DFT results

compound, space group, case, functional, remark, result
Mn4Fe2GeSi, "P-4m2, tetragonal", under 4 GPa, PBEsol, doubtful, volume per atom 11 A^3/atom
In4GaAsSb4, "Imm2, orthorhombic", -1.2% (001) biaxial strain, optPBE-vdW, -, "strain energy 1.816 meV/atom; average in-plane normal stress (+ tensile, − compressive) -0.707 GPa"
Ba2YAgO4, P4/mmm, -, PBEsol, -, ΔHf -2.5 eV per atom
SrAuAl3, "I4mm, tetragonal", -, PBEsol, -, calculated energy gap 0.0 eV